DFT results

Mg2AuIn (space group P4/mmm), Pb substituting for In, 1 in 8 by DFT-LDA (remark: doubtful: it includes the strain energy of another functional's geometry) -> ΔE_sub 0.2 eV
CaNiCuSi2 (space group I-4m2), V_Ni^{×} center, 25-atom supercell, elemental reference states by HSE06 hybrid DFT (remark: doubtful: it includes the strain energy of another functional's geometry) -> defect formation energy 1.8 eV
Ni5Ga2Sb (space group I4/mmm), V_Sb^{×} center, 32-atom supercell, elemental reference states by r2SCAN meta-GGA -> defect formation energy 2.6 eV
BaPdP (100) (space group I41md), t_film = 8.7 Å by DFT (PBEsol) -> WF 2.8 eV
Mo3Cu (space group Pm-3n) by DFT (PBEsol) -> compression modulus 259 GPa
Ba5Ta2Nb2O15 (space group P3m1) by MACE-MPA-0 (machine-learned potential) -> ΔE_f -3.1 eV per atom
LaZnSi (space group P-6m2), (11-20) surface, 4.2 Å film by r2SCAN meta-GGA -> mean density of states in a window of roughly ±0.2 eV centred on E_F 1.074 states/eV per atom
BeHgZn2S4 (space group R3m) by vdW-DF2 -> orientationally averaged effective hole mass (harmonic average) 0.461 m_e